Y-In-Al compound Y3InAl [Cmcm, No. 63] by r2SCAN -> modulus of elasticity in shear 34.1 GPa, E-modulus 85.5 GPa, lateral contraction ratio ν 0.25, ρ_calc 5.07 g/cc, bulk modulus 57.1 GPa, AU 1.7